Computed values

bare amorphous InGaZnO4 substrate, C atom (in C4H12HfN2; bonded to 3 H and N; one of 4 alike) of the adsorbed product of the step Hf(NMe2)3* → Hf(NMe2)2* + NMe2* (earlier: Hf(NMe2)4 dissociates at its bond to NMe2), coverage 0.86 per nm² by HSE06 ΔSCF on r²SCAN+rVV10 geometries (remark: its lab check passed, but had no case like this; one small patch, and a learned potential made the glass; the product may have lower forms) -> core-level C 1s binding energy (from the vacuum level of the adsorbate-free surface, calibrated to one measured line) 291.15 eV
hydroxylated bixbyite In2O3(111), with 3.4 bridging OH per nm², C atom (in CHO2; bonded to H and 2 O) of the adsorbed product of the step OH* + HCOOH → O2CH* + H2O, coverage 0.56 per nm² by HSE06 ΔSCF on r²SCAN+rVV10 geometries (remark: the product may have lower forms; less sure, as electrons probably drifted into a level that the hole pulls down) -> core-level C 1s binding energy (from the vacuum level of the adsorbate-free surface, calibrated to one measured line) 293.29 eV
bare β-Si3N4(0001), C atom (in CHO; bonded to H and O, and to N of the surface) of reacted HCOOH (split into OH (on Si) and CHO (on N and Si)), coverage 0.67 per nm² by r²SCAN ΔSCF on r²SCAN+rVV10 geometries (remark: its lab check passed, but had no case like this; the surface is metastable, as it has a lower form; other products may be lower; less sure, as electrons probably drifted into a level that the hole pulls down) -> core-level C 1s binding energy (from the vacuum level of the adsorbate-free surface, calibrated to one measured line) 293.67 eV
(-111)-oriented monoclinic HfO2 after surface hydroxylation (2.3 × 10¹⁴ terminal and 2.3 × 10¹⁴ bridging OH groups/cm²), C atom (bonded to O and Ru; one of 2 alike) of intact adsorbed RuCpEt(CO)2, coverage 0.76 per nm² by HSE06 ΔSCF on r²SCAN+rVV10 geometries (remark: its lab check passed, but had no case like this) -> core-level C 1s binding energy (from the vacuum level of the adsorbate-free surface, calibrated to one measured line) 293.12 eV
clean (110) surface of tungsten, C atom (bonded to 2 H, C and S) of intact adsorbed BuSH, coverage 0.88 per nm² by r²SCAN ΔSCF on r²SCAN+rVV10 geometries (remark: its lab check passed, but had no case like this; at best metastable, as a reacted form is lower) -> core-level C 1s binding energy (from the Fermi level, calibrated to one measured line) 285.02 eV
1 ML H(fcc)/Ru(0001), C atom (bonded to 3 H and C; one of 3 alike) of intact adsorbed (3-aminopropyl)triethoxysilane, coverage 0.63 per nm² by PBEsol ΔSCF on r²SCAN+rVV10 geometries (remark: its lab check passed, but had no case like this; at best metastable, as a reacted form is lower) -> core-level C 1s binding energy (from the Fermi level, calibrated to one measured line) 284.81 eV
pristine RuAl (110) facet, C atom (bonded to 3 C, and to Ru of the surface) of intact adsorbed (2,4-dimethylpentadienyl)(ethylcyclopentadienyl)ruthenium, coverage 1.00 per nm² by RPBE ΔSCF on r²SCAN+rVV10 geometries (remark: its lab check passed, but had no case like this; partly dissociated, with a bond stretched by over 18%) -> core-level C 1s binding energy (from the Fermi level, calibrated to one measured line) 284.66 eV
bare θ-TaN(0001), ending in Ta, C atom (in CH3O; bonded to 3 H and O) of reacted MeOH (split into CH3O (on Ta) and H (on Ta)), coverage 1.12 per nm² by PBEsol ΔSCF on r²SCAN+rVV10 geometries (remark: its lab check passed, but had no case like this; the surface is metastable, as it has a lower form; other products may be lower) -> core-level C 1s binding energy (from the Fermi level, calibrated to one measured line) 286.37 eV